{"formula": "orthorhombic WMoGeSi3", "sg": "Amm2, no. 38", "xc": "PET-MAD-S 1.6 (machine-learned potential)", "shear modulus (Hill average) [GPa]": 162.3, "Young's modulus (Hill average) [GPa]": 379.6}